- Na8HfP4 (Fd-3m): DFT-r2SCAN electron density of states mass 0.57 m_e, effective density of conduction states at 300 K 1.1e+19 per cm³, distance to the next conduction band 0.29 eV, hole mass 1.7 m_e, hole density of states mass 3.1 m_e, effective density of valence states at 300 K 1.4e+20 per cm³